orthorhombic ordered Sn0.5Ge0.5F2 (C222_1) by PET-MAD-S 1.6 (machine-learned potential) -> volume 17.3 Å³/atom
orthorhombic EuPtAl3 (Fmm2) by MACE-MPA-0 (machine-learned potential) -> volume 20.2 Å³/atom